Simulation summary

DFT (r2SCAN) gives Mg₃PbS₄ [R3m] a calculated band gap E_g of 1.79 eV. revPBE gives B₂Te₅ [I4/m] an orientationally averaged effective hole mass (harmonic average) of 0.302 mₑ.